DFT results

Task: estimate the r²SCAN+rVV10 result for AcNaOTe in P4/nmm.
Answer: density 6.46 g/cm3, energy above the lowest-energy combination of other phases 52 meV atom⁻¹ and E_coh 5.02 eV/atom

Q: What does r²SCAN give for the titanium nitride Ti7N8 in R-3m?
A: The density is 5.22 g/cm3, the E_coh is 6.46 eV/atom and the DOS at EF is 0.295 per eV per atom.